Computed values

Formula  Symmetry  Theory  Atomic volume [Å3/atom]
Ag2In2Se3S  C2  PBE  27.9